r2SCAN+rVV10 predicts that (benzene)(1,3-cyclohexadiene)ruthenium adsorbed on a full inhibitor layer of aniline (bound by aniline → C6H6N* + ½ H2; 5.4 per nm²) on Cu(111) (clean surface) (supercell area of 1.48 nm²) (remark: not checked against measurements) has a molecular adsorption energy (negative if bound) of -0.48 eV.

optB88-vdW//r2SCAN+rVV10 gives MoO2Cl2 adsorbed on a full inhibitor layer of p-toluidine (bound by toluidine → C7H8N* + ½ H2; 5.6 per nm²) on clean (100) surface of TiN (supercell area of 1.78 nm²) (remark: not checked against measurements) a molecular adsorption energy (negative if bound) of -0.59 eV.

rev-vdW-DF2//r2SCAN+rVV10 predicts that tricarbonyl(trimethylenemethane)ruthenium adsorbed on chlorinated monoclinic HfO2(-111), with 2.3 terminal Cl and 6.9 bridging Cl per nm² (1.31 nm² cell) (remark: not checked against measurements; includes the strain of a crowded layer) has a molecular adsorption energy (negative if bound) of -0.43 eV.

optB88-vdW//r2SCAN+rVV10 predicts that MoOF4 adsorbed on a full inhibitor layer of acetic acid (bound by AcOH → C2H3O* + O* + ½ H2; 3.9 per nm²) on Mo(110) (clean surface) (supercell area of 1.54 nm²) (remark: not checked against measurements) has a molecular adsorption energy (negative if bound) of -1.63 eV.

r2SCAN+rVV10 gives tetrakis(dimethylamido)hafnium adsorbed on a full inhibitor layer of aniline (bound by aniline → aniline*; 0.9 per nm²) on amorphous Al$_{2}$O$_{3}$ with 7.2 × 10¹⁴ F atoms/cm² (supercell area of 1.11 nm²) (remark: not checked against measurements; one patch of a glass that a learned potential made; the slab has a lower form) a molecular adsorption energy (negative if bound) of -1.61 eV.

HSE06-D3(BJ)//r2SCAN+rVV10 predicts that dicobalt hexacarbonyl tert-butylacetylene adsorbed on methylated amorphous SiO$_{2}$ with 2.8 Si-CH$_{3}$/nm² and 1.4 OH/nm² (model of SiOCH) (supercell area of 1.45 nm²) (remark: not checked against measurements; one patch of a glass that a learned potential made; the slab may have a lower form) has a molecular adsorption energy (negative if bound) of -0.85 eV.

r2SCAN+rVV10 gives tetrakis(dimethylamido)hafnium adsorbed on a full inhibitor layer of butanethiol (bound by BuSH → C4H9S* + ½ H2; 5.3 per nm²), less one molecule per cell, on (2×1)-O/W(110) with 1/2 ML of O at 3-fold sites (supercell area of 1.70 nm²) (remark: not checked against measurements; the reference layer relaxed to a lower form) a molecular adsorption energy (negative if bound) of -0.66 eV.

rev-vdW-DF2//r2SCAN+rVV10 gives bis(ethylcyclopentadienyl)ruthenium adsorbed on amorphous Si$_{3}$N$_{4}$ with F and NH surface densities of 4.3 and 4.3 nm⁻², respectively (supercell area of 1.16 nm²) (remark: not checked against measurements; crowded by its periodic images; one patch of a glass that a learned potential made; the slab has a lower form) a molecular adsorption energy (negative if bound) of -0.76 eV.